formula; system; method; remark; result
gas-phase electron-impact dissociative ionization e + MoCl2Br2 → MoClBr2⁺ + Cl + 2e; -; r²SCAN-D4//ωB97X-D3(BJ); not checked against measurements; thermochemical reaction threshold ΔE(0 K) 12.23 eV
amorphous InGaZnO4 of low density (5.24 g/cm³); "In atom (bonded to 6 O; to 5 O without the defect; 2.72 Å from the defect) at interstitial H (charge +1; as a hydroxyl; nearest metals Zn at 2.4 Å, Zn at 2.5 Å, In at 2.7 Å, Ga at 3.5 Å and In at 3.6 Å)"; HSE06 on r²SCAN geometries; "such values missed their lab check, which had only other elements; a learned potential made the glass"; C_Q (e²qQ/h) of ¹¹⁵In -251 MHz